RhTa6Ti (Amm2, No. 38) by DFT-r2SCAN → R at λ = 450 nm 52 %, R at λ = 550 nm 59 %, R at λ = 633 nm 61 %, R at λ = 650 nm 62 %